Computed values

[r²SCAN+U] tetragonal sodium manganese oxide NaMn4O8 [P41]: energy of formation = -1.9 eV per atom
[DFT (r2SCAN)] tetragonal Heusler Pt2MnGa: energy of formation = -0.7 eV per atom
[hybrid DFT (HSE06)] pyrochlore Lu2Ti2O7 [Fd-3m]: energy of formation = -3.4 eV per atom
[DFT (PBEsol)] orthorhombic potassium copper thorium sulfide KCuThS3 [Cmcm]: energy of formation = -1.5 eV per atom
[r²SCAN+rVV10] FeTiO4 [Cmmm]: energy of formation = -2.4 eV per atom
[DFT (r2SCAN)] rhombohedral La2Ni7 intermetallic [R-3m]: energy of formation = -0.3 eV per atom [expt.: La2Ni7 (P63/mmc): formation enthalpy -216 kJ/mol, or -0.249 eV/atom]
[DFT (r2SCAN)] TiNiAs [P4/nmm]: energy of formation = -0.8 eV per atom
[DFT (r2SCAN)] γ-CuI: energy of formation = -0.2 eV per atom [expt.: formation enthalpy -67.8 kJ/mol (298.15 K)]
[r²SCAN+U] tetragonal rubidium nickel fluoride Rb2NiF5 [P4/mmm]: energy of formation = -2.6 eV per atom
[DFT (PBE)] cubic LaPt3 intermetallic [Pm-3m]: energy of formation = -0.8 eV per atom
[DFT (PBE)] BaCr5Se8 [C2/m]: energy of formation = -0.7 eV per atom
[r²SCAN+U+rVV10] triclinic NiVOF5 [P1]: energy of formation = -2.6 eV per atom
[DFT (PBE)] orthorhombic potassium molybdenum fluoride KMoF4 [Cmcm]: energy of formation = -2.5 eV per atom
[optB86b-vdW] monoclinic Li(NH3)Br [P21]: energy of formation = -0.8 eV per atom
[DFT-LDA] tetragonal magnesium zirconium nitride Mg3Zr2N3 [I4/mmm]: energy of formation = -1.3 eV per atom
[DFT (PBE)] tetragonal LiBS2 [I-42d]: energy of formation = -0.8 eV per atom
[r²SCAN+rVV10] trigonal LiI7O18 [P3]: energy of formation = -0.4 eV per atom
[r²SCAN+U+rVV10] Cs2MgCrCl6 [C2/m]: energy of formation = -2.0 eV per atom
[DFT (PBEsol)] cubic Ca3AsN [Pm-3m]: energy of formation = -1.2 eV per atom
[DFT (PBE)] YIrGe [P63/mmc]: energy of formation = -0.8 eV per atom
[r²SCAN+rVV10] orthorhombic indium iodide InI [Cmcm]: energy of formation = -0.5 eV per atom [expt.: formation enthalpy -116.3 kJ/mol (298 K)]
[DFT (r2SCAN)] orthorhombic cesium palladium hydride CsPdH [Cmcm]: energy of formation = -0.3 eV per atom
[DFT (PBE)] cubic thallium silver chromium fluoride Tl2AgCrF6 [Fm-3m]: energy of formation = -2.0 eV per atom
[r²SCAN+U] rhombohedral FeNF3 [R-3m]: energy of formation = -2.1 eV per atom